Simulation summary

Within DFT-LDA, the neutral point defect V_C (next to 3 Si and 1 Sn) in trigonal GeSi3C3Sn (space group P3m1) (calculated in a cell of 32 atoms) is found to have a density of electronic states g(E) within roughly 0.4 eV on either side of the Fermi level of 0.197 states/eV per atom. The point defect C_N (site 3 of 3) in orthorhombic Hf3Zr2N5 (space group Immm) (20% C-doped) was studied in AM05, where its density of electronic states g(E) within roughly 0.4 eV on either side of the Fermi level equals 0.291 states/eV per atom. Within LAK, a vanadium atom occupying a hafnium lattice site in AlB2-type hafnium diboride (space group P6/mmm) (1/8 substitution) is found to have a density of electronic states g(E) within roughly 0.4 eV on either side of the Fermi level of 0.156 states/eV per atom. Within GGA-PBEsol, modified-fluorite ruthenium(IV) oxide is found to have a density of electronic states g(E) within roughly 0.4 eV on either side of the Fermi level of 0.486 states/eV per atom. Within GGA-PBE, orthorhombic Fe3Co5 (space group Amm2) is found to have a density of electronic states g(E) within roughly 0.4 eV on either side of the Fermi level of 1.264 states/eV per atom, a spin polarization around the Fermi energy of -33.18 % and a largest on-site spin moment of 2.499 μ_B. Within GGA-PBEsol, orthorhombic FeSb2 (iron diantimonide) (space group Pnnm) is found to have a density of electronic states g(E) within roughly 0.4 eV on either side of the Fermi level of 0.715 states/eV per atom. Within r²SCAN, the point defect Ta_Re in hexagonal ReO3 (rhenium trioxide) (space group P6_322) ((0001)-oriented, in-plane biaxial strain of +1.5%, 1 of 6 sites doped) is found to have a density of electronic states g(E) within roughly 0.4 eV on either side of the Fermi level of 0.246 states/eV per atom. trigonal InAlNSb (space group P3m1) was studied in vdW-DF-C09, where its density of electronic states g(E) within roughly 0.4 eV on either side of the Fermi level equals 0.228 states/eV per atom.